HSE06 hybrid DFT predicts that orthorhombic Cd3 S3 Se2 Zn2 (Imm2) has a heat of formation of -0.79 eV per atom.

r2SCAN meta-GGA predicts that monoclinic barium calcium manganese antimonide (BaCaMn₄Sb₄) (Pm) (in the BaCaMn₄Bi₄ lattice) has a net spin moment of 1.73 μB/atom.

vdW-DF-cx gives Au8Ag3 (C2/m) (+1.5% biaxial strain in the (001) plane) an atomic volume of 17.2 Å³ per atom.

HSE06+D3(BJ) gives C3H3IO2 (Cmce) (at 1.5 GPa) (remark: doubtful) an orientationally averaged effective hole mass (harmonic average) of 2.901 mₑ.